Calculated properties

HISS run on baddeleyite-type HfO2, substitutional Ir on the Hf site, M_tot = 1 μ_B at q = -4, M_tot = 0 μ_B at q = -5, metastable state at q = -5 (remark: one charge is never the lowest (negative U); an unsure charge correction; such values missed their lab check) finished: vertical photoionization energy for electron emission from charge state -5 = 1.88 eV
HSE06 on r2SCAN geometries run on a-InGaZnO4 cooled at a rate of 3 × 10¹² K/s, O atom (bonded to 1 In and 3 Zn at 1.94 to 2.23 Å), defect-free, melt-quenched sample 8 (remark: such values missed their lab check; a learned potential made the glass) finished: C_Q (e²qQ/h) of ¹⁷O = -2.31 MHz
PBEsol on r2SCAN geometries run on disordered bcc Mo0.5Ti0.5 alloy slipped on (110) by half the Burgers vector 1/2[1-11], solute atoms not allowed to segregate (remark: not checked against measurements) finished: generalized stacking fault energy = 873 mJ/m²
HSE06 on r2SCAN geometries run on a-InGaZnO (In:Ga:Zn = 1:3:2), Ga atom (neighbours O at 1.81, 1.83 and 1.86 Å; nearest metal Zn at 2.82 Å; 1.77 Å from the defect) with the most spin in its sphere at an O vacancy (charge +1; the missing O was bonded to 2 Ga and 1 Zn; nearest metals Ga at 1.8 Å, Ga at 1.8 Å, Zn at 2.1 Å, Ga at 2.9 Å and Zn at 3.5 Å) (remark: not checked against measurements; a learned potential made the glass; this method's Ga and In couplings were 30 to 70% too small in two measured radicals; the isotropic part lacks core polarization; this form is never the stable one in HSE06) finished: ⁶⁹Ga Fermi-contact hyperfine constant = 937 MHz, ⁶⁹Ga principal HFCC (smallest in magnitude) = 880 MHz, ⁶⁹Ga hyperfine principal value (intermediate in magnitude) = 886 MHz, principal value of A(⁶⁹Ga) with the largest magnitude = 1044 MHz
ωB97X-D3(BJ) run on gaseous Cu(hfac)(vtms), name: (hexafluoroacetylacetonato)(vinyltrimethylsilane)copper finished: Cu(center)–O(ligand) distance = 1.970 Å, shortest center-to-ligand Cu-C distance = 2.018 Å, longest Cu–C distance from the central atom to a ligand = 2.025 Å, oxygen–copper–oxygen angle = 94 degrees, smallest O-Cu-vtms angle = 132 degrees, largest O-Cu-vtms angle = 133 degrees
transition-state theory on HSE06-D3(BJ)//r2SCAN+rVV10 run on amorphous SiO2 with 4.1×10¹⁴ OH/cm², (cyclopentadienyl)tris(dimethylamido)hafnium adsorbed on a full inhibitor layer of (dimethylamino)trimethylsilane (bound by SiMe3(NMe2) + H* → SiC3H9* + C2H7N; 2.8 per nm²), surface cell area 1.45 nm², p = 10 Pa (remark: not checked against measurements; one patch of a glass that a learned potential made; the slab has a lower form; with estimated vibrations) finished: log10 of the equilibrium fractional coverage of the molecular (non-dissociated) precursor state at 250 °C, ignoring its reactions = -9.6
RPBE run on lone Ir adatom on Mo(110) with 0.5 ML of O preadsorbed at threefold hollows in a (2×1) pattern, allowing chemical reaction with the surface (remark: the same calculation in r2SCAN+rVV10 missed its lab check; it reacts with the surface, and a lower structure may well be missing) finished: adatom binding energy Eb, free-atom reference (positive = bound) = 4.99 eV
r2SCAN run on 4H-SiC, substitutional Fe on the Si site, at the 2b Wyckoff position with 4 C nearest neighbours, average distance 1.89 Å finished: net atomic charge of Fe from Bader analysis, defect charge state +2 = 1.11 e, net atomic charge of Fe from Bader analysis, defect charge state -1 = 1.21 e, net atomic charge of Fe from Bader analysis, defect charge state -2 = 1.00 e
r2SCAN with HSE06 band edges + a hydrogenic model with r2SCAN's band mass run on Zn2SnO4 in P4122, B on Zn's site, on the 4a site with 6 O neighbours at a mean 2.13 Å (remark: the host's gap may be too narrow; this method missed its lab check) finished: (+/0) CTL above the VBM = 3.24 eV, (+/0) CTL below the CBM = 0.03 eV
B2GP-PLYP-D3(BJ)//ωB97X-D3(BJ) run on gas-phase dissociative ionization e⁻ + NHMe → NMe⁺ (rearranged) + H + 2 e⁻, parent molecule: methylaminyl radical (remark: not checked against measurements) finished: thermochemical threshold at 0 K = 11.12 eV
r2SCAN+rVV10 on rescaled rev-vdW-DF2 geometries run on W_Si defect 0.6 Å beneath the Ni-terminated (100) surface of δ-Ni2Si, lattice parameters b < a < c (remark: the same calculation in rev-vdW-DF2 missed its lab check on pure metals; the clean slab may be magnetic) finished: formation energy of substitutional W on the Si site (referenced to the elemental solids) = 2.87 eV
r2SCAN run on Si in Fd-3m, interstitial Zn at the Lomer edge dislocation, Burgers vector 1/2⟨110⟩, line along ⟨110⟩, glide plane (001), core structure: 5/7 ring, one defect per 15.4 Å of line (remark: the crystal between the cell's cores is strongly sheared) finished: shortest interatomic distance from Zn in the bulk crystal (charge state +1) = 2.46 Å, Löwdin atomic charge on Zn in the bulk (q = +1) = 1.24 e, Hirshfeld magnetic moment of Zn in the bulk in charge state +1 = 0.15 Bohr magnetons
DD-r2SCAN run on wurtzite BeO in P63mc, vacancy of O, in its lowest form at each charge (remark: not checked against measurements) finished: algebraically smallest eigenvalue of Pij, the elastic dipole tensor, in the 0 charge state (positive if the crystal expands) = -2.9 eV, middle principal value of the elastic dipole tensor Pij at q = 0 (positive = expands the crystal) = -2.4 eV, largest principal value of the elastic dipole tensor in charge state 0 (positive for lattice expansion) = -2.4 eV
r2SCAN run on amorphous In-Ga-Zn oxide (In:Ga:Zn = 3:1:1), In atom (bonded to 5 O at 2.02 to 2.24 Å), defect-free, quenched sample 1 (remark: such values missed their lab check, which had only other elements; a learned potential made the glass) finished: C_Q (e²qQ/h) of ¹¹⁵In = -268 MHz, asymmetry parameter η of the electric field gradient tensor = 0.27
rev-vdW-DF2//r2SCAN+rVV10 run on Ir(111) with an adatom, reaction Ir(HCOO)* + HCOOH(g) → Ir(HCOO)2* + 0.5 H2(g) at the added Ir atom (originally bonded to 3 Ir), 1.59 nm² cell (remark: not checked against measurements) finished: reaction energy of the ligand's uptake = -0.97 eV
HSE06 run on α-quartz GeO2 in P3121, interstitial Ta (remark: the guest may have taken a host atom's site; this charge state isn't settled) finished: nearest-neighbour Ta–O distance, charge state +4 = 1.83 Å, nearest-neighbour Ta–O distance, charge state +3 = 1.80 Å, nearest-neighbour Ta–O distance, charge state +1 = 1.81 Å
r2SCAN run on wurtzite Al0.67Sc0.33N with Ca on 4.17% of the cation sites and O on 4.17% of the anion sites, stress-free, one Al30Sc16Ca2N46O2 SQS, most favourable unconstrained ferroelectric reversal path identified in a cell of 48 f.u. (remark: not checked against measurements) finished: transition-state energy for polarization switching, relative to the initial polar state = 63.3 meV per formula unit
rev-vdW-DF2 run on NH3 adsorbed on C54-TiSi2(111) with Si termination finished: nearest surface Ti distance from adsorbate N = 2.37 Å, longest N-H bond length in the adsorbate = 1.03 Å
RPBE//rev-vdW-DF2 run on reaction of adsorbed cyclo[C(CHCH)CCCHCH] with adsorbed O to adsorbed cyclo[C(CHC)CCCHCH] and OH on Ru(10-15) (remark: not checked against measurements) finished: ΔE_rxn (species adsorbed separately) = 0.01 eV
r2SCAN ΔSCF on r2SCAN+rVV10 geometries run on clean CoSi2(111) surface with Si–Co–Si trilayer termination, C atom (bonded to O and W, and to Co of the surface) of intact adsorbed W(CO)6, surface coverage 0.91 nm⁻² (remark: its lab check passed, but had no case like this; partly dissociated, with a bond stretched by over 18%; at best metastable, as a reacted form is lower) finished: C 1s core-electron binding energy (CEBE) from EF on a scale anchored to one measured line = 285.25 eV
PBE0-D3(BJ)//ωB97X-D3(BJ) run on the gas-phase reaction Al(CH3CH(CH3)O)(CH3)2 + cyclo[CH2SiH2CH2SiH2] → Al(CH2SiH2CH2SiH2OCH(CH3)2)(CH3)2, second reactant: a molecular model of a carbosilane ring of two Si; surface modeled: a low-k organosilicate (remark: not checked against measurements; another of the model's groups binds in the highest saddle, which may lie too low) finished: ΔH‡ (298 K, singlet path, vs. separated reactants) = -14.2 kJ mol⁻¹
PBEsol (partly with r2SCAN force constants) + T-matrix and Boltzmann transport run on zinc-blende GaAs, substitutional H on the As site, charge state +2, off-center H, free-carrier scattering neglected, defect concentration 1×10²⁰ cm⁻³ (remark: the same calculation in r2SCAN missed its lab check on dopants that give free carriers; the defect's scattering is probably a little low; rough, as an atom is too loosely held to be harmonic) finished: average inverse relaxation time for phonon-defect scattering at 0.5 THz (force-constant change ΔK only) = 2.2 ns⁻¹, average inverse relaxation time for phonon-defect scattering at 1 THz (force-constant change ΔK only) = 58 ns⁻¹, average inverse relaxation time for phonon-defect scattering at 1.5 THz (force-constant change ΔK only) = 62 ns⁻¹, average inverse relaxation time for phonon-defect scattering at 2 THz (force-constant change ΔK only) = 93 ns⁻¹, average inverse relaxation time for phonon-defect scattering at 3 THz (force-constant change ΔK only) = 64 ns⁻¹, average inverse relaxation time for phonon-defect scattering at 4 THz (force-constant change ΔK only) = 24 ns⁻¹
B3LYP-D4/C-PCM run on the aqueous cleavage of the Ge-H bond of Ge(GeH3)2(SiH3)-H (a cluster model of SiGe) by HF, 3 further explicit waters, etchant at 1 mol/L, direct path with no adduct (remark: this method missed its lab check; ωB97M-V's barriers for Ge and SiGe are far above those from measured etch rates) finished: free energy rise between the two structures that determine the ωB97M-V barrier (25 °C) = 144.9 kJ mol⁻¹
HSE06 on r2SCAN geometries run on amorphous In-Ga-Zn oxide (In:Ga:Zn = 3:2:1), O atom (bonded to 1 In, 1 Ga and 1 Zn; 3.60 Å from the defect) at an O vacancy holding one H (charge +1; as H on metal; the missing O was bonded to 2 In and 1 Zn; nearest metals In at 1.9 Å, Zn at 2.3 Å, In at 2.6 Å, Ga at 2.9 Å and Ga at 3.3 Å) (remark: such values missed their lab check; a learned potential made the glass; includes a lasting rearrangement of the glass) finished: C_Q (e²qQ/h) of ¹⁷O = 4.14 MHz